Computed values

(112̄0) AgO₂Tl surface in R3̄m, 12.0 Å film by MS-PBEl -> electronic density of states near the Fermi level (within about 0.2 eV) 0.185 states/eV per atom
Ru₅YZr₄ in P4/mmm by LDA -> electronic density of states near the Fermi level (within about 0.2 eV) 0.296 states/eV per atom
O₂Ti₅, (001)-oriented film, about 8 Å thick by HSE06 -> electronic density of states near the Fermi level (within about 0.2 eV) 0.434 states/eV per atom
TaNbWMo, (110) film, about 9 Å thick, with Co for the outermost Mo by r2SCAN -> electronic density of states near the Fermi level (within about 0.2 eV) 0.903 states/eV per atom
Co₂Fe₆N, (101)-oriented film, about 8 Å thick (on the ordered crystal's own axes), with Mn for the outermost Co by r2SCAN -> electronic density of states near the Fermi level (within about 0.2 eV) 0.548 states/eV per atom, spin polarisation of the electronic states near the Fermi level -34.39 %, highest spin magnetic moment among all atomic sites 4.176 Bohr magnetons
(112̄0) GePdTi surface in P6̄m2, 6.4 Å film by LDA -> electronic density of states near the Fermi level (within about 0.2 eV) 0.899 states/eV per atom
(0 0 1) B27 BFe surface, 5.9 Å film by PBEsol -> electronic density of states near the Fermi level (within about 0.2 eV) 0.610 states/eV per atom, spin polarisation of the electronic states near the Fermi level -50.37 %, highest spin magnetic moment among all atomic sites 1.944 Bohr magnetons
Hf3Se4 in C2/m, (001) surface, 11.8 Å film by SCAN+rVV10 -> electronic density of states near the Fermi level (within about 0.2 eV) 0.221 states/eV per atom
MnCoGe in P63/mmc, (10-10) surface, 13.9 Å film by HISS -> electronic density of states near the Fermi level (within about 0.2 eV) 0.288 states/eV per atom, spin polarisation of the electronic states near the Fermi level -23.23 %, highest spin magnetic moment among all atomic sites 4.010 Bohr magnetons
Ge₄VW in P4/mmm by PBEsol -> electronic density of states near the Fermi level (within about 0.2 eV) 0.376 states/eV per atom, Voigt–Reuss–Hill shear modulus 133.3 GPa, modulus of elasticity (Hill average) 316.9 GPa, elastic constant C11 281.4 GPa, elastic constant C12 135.7 GPa, elastic constant C13 85.63 GPa
(112̄0) Hf₂N₄TiZr surface in R3̄m, 4.7 Å film by r²SCAN+rVV10 -> electronic density of states near the Fermi level (within about 0.2 eV) 0.605 states/eV per atom
Mo₂Si₆W in Fmmm by PBEsol -> electronic density of states near the Fermi level (within about 0.2 eV) 0.079 states/eV per atom, Voigt–Reuss–Hill shear modulus 194.5 GPa, modulus of elasticity (Hill average) 452.5 GPa, Poisson's ratio (Hill) 0.163, speed of sound (longitudinal, polycrystalline) 8.001 km/s, vt (polycrystal) 5.075 km/s
(112̄0) face-centered cubic Au surface, 10.3 Å film by LDA -> electronic density of states near the Fermi level (within about 0.2 eV) 0.330 states/eV per atom
(1 0 0) Au₃In₂Pt surface in C2/m, 19.0 Å film by PBEsol -> electronic density of states near the Fermi level (within about 0.2 eV) 0.314 states/eV per atom
ZrPd2In in Fm-3m, (110) surface, 6.9 Å film by MS-PBEl (remark: doubtful: the k-mesh, or the interpolation on it, may be too coarse) -> electronic density of states near the Fermi level (within about 0.2 eV) 0.507 states/eV per atom
Co4ZnAl5 in P4/mmm by vdW-DF -> electronic density of states near the Fermi level (within about 0.2 eV) 0.515 states/eV per atom
(0001) HfPd₃ surface in R3̄m, 18.3 Å film by r2SCAN -> electronic density of states near the Fermi level (within about 0.2 eV) 0.138 states/eV per atom
As₂CuZr₆ in P6̄2m by HSE06 -> electronic density of states near the Fermi level (within about 0.2 eV) 0.643 states/eV per atom
(1 0 0) BaPt₂Zn₂ surface in I4/mmm, 8.6 Å film by AM05 -> electronic density of states near the Fermi level (within about 0.2 eV) 0.427 states/eV per atom
(1 0 0) AgBaCuSb₂ surface in P4/nmm, 9.4 Å film by r²SCAN+D3(BJ) -> electronic density of states near the Fermi level (within about 0.2 eV) 0.421 states/eV per atom
AgGe₃Sr in I4mm by r2SCAN -> electronic density of states near the Fermi level (within about 0.2 eV) 0.242 states/eV per atom
IrMn₃ in Pm3̄m by PBEsol -> electronic density of states near the Fermi level (within about 0.2 eV) 1.412 states/eV per atom, spin polarisation of the electronic states near the Fermi level 7.49 %, highest spin magnetic moment among all atomic sites 0.278 Bohr magnetons [expt.: IrMn3 (L12 (AuCu3 type), Pm-3m): ordered moment = 2.6 μB (for Mn)]
AgCu in R-3m, (11-20) surface, 4.1 Å film by r2SCAN -> electronic density of states near the Fermi level (within about 0.2 eV) 0.280 states/eV per atom
Co₂NiSi₅Ta, (112̄0)-oriented film, about 8 Å thick (on the ordered crystal's own axes), with Pt for the outermost Co by PBEsol -> electronic density of states near the Fermi level (within about 0.2 eV) 0.416 states/eV per atom